DFT results

With r2SCAN, we obtain for tetragonal Ni4Se (space group I-42m) (on the lattice of Pd4Se) (remark: doubtful: a control may not isolate what it is meant to, or may not be quite as described) a near-Fermi-level density of states (DOS, window half-width ≈ 0.4 eV) of 1.253 states/eV per atom.
Calculations on rhombohedral In4BNP4 (space group R3m) (-1.2% uniaxial strain along [0001]) with PBEsol yield a ΔE vs. the undeformed cell of 1.478 meV/atom and a uniaxial stress (tension positive) of -1.881 GPa.
With rVV10, we obtain for rhombohedral In3Se4 (space group R-3m) (at 2 GPa) a V/N of 25.3 Å3/atom.
Calculations on tetragonal TaAgCu (space group P4/nmm) (-1.5% uniaxial strain along [100]) with r2SCAN yield a calculated band gap of 0.00 eV.
With OFR2, we obtain for Ti3Mo5 (space group P4/mmm) (remark: doubtful: it includes the strain energy of another functional's geometry) a ΔE (vs. Cmmm phase) of -47.31 meV/atom.
Calculations on Mg2Zn3S3Te2 (space group R3m) with r²SCAN+rVV10 yield a V/N of 24.1 Å3/atom.
With PBEsol, we obtain for cubic SnNi3S4 (space group P-43m) a B0 of 61 GPa.
With PBEsol, we obtain for orthorhombic Re5Si (space group Cmmm) a lowest zone-center optical phonon frequency (negative if imaginary) of 52.27 cm⁻¹.
Calculations on tetragonal EuLi4P3 (space group P4/mmm) with HSE06 yield a V/N of 17.3 Å3/atom.
Calculations on monoclinic Sc6Zn6SnPb2 (space group C2/m) with r2SCAN yield a V/N of 19.7 Å3/atom.
Calculations on Ti4Nb5 (space group P-3m1) with HSE06 yield a near-Fermi-level density of states (DOS, window half-width ≈ 0.2 eV) of 1.214 states/eV per atom.
Calculations on tetragonal PtTeO (space group P4/mmm) with PBEsol yield a formation energy of -0.01 eV per atom.
Calculations on orthorhombic TiMo3Se6Te2 (space group Imm2) (+2.25% biaxial strain in the (010) plane) with rev-vdW-DF2 yield a V/N of 22.6 Å3/atom.
With r2SCAN, we obtain for tetragonal HfPd6Sn (space group P4/mmm) (on the lattice of HfRh6Sn) a near-Fermi-level density of states (DOS, window half-width ≈ 0.2 eV) of 0.178 states/eV per atom.
With PET-OMat-S (machine-learned potential), we obtain for monoclinic Ca8CoNi3 (space group Pm) a formation energy of -0.07 eV per atom.
Calculations on monoclinic Mn5B2 (space group C2/c) with PET-OMat-S (machine-learned potential) yield a Debye temperature from elastic constants of 589.6 K.